Computed values

r²SCAN run on melt-quenched amorphous InGaZnO₄ (quench rate 270 K/ps), O atom (bonded to 2 Ga and 2 Zn; to 2 Ga and 1 Zn without the defect; 2.56 Å from the defect) at an O vacancy holding one H (charge -1; as H on metal; the missing O was bonded to 1 In and 2 Ga; nearest metals Ga at 1.7 Å, Ga at 1.8 Å, In at 2.5 Å, Ga at 3.4 Å and Zn at 3.4 Å) (remark: not checked against measurements; a learned potential made the glass; metals trap two of the electrons, and in HSE06 such forms are almost never as stable as charge +1; includes a lasting rearrangement of the glass; without the cell's charged background, about 0.2 eV higher per unit of positive charge; with the core hole its sign may differ) finished: initial-state O 1s binding-energy shift (relative to its element's mean in the defect-free film) = -0.18 eV, initial-state O 1s binding-energy shift (relative to the same atom without the defect) = 0.23 eV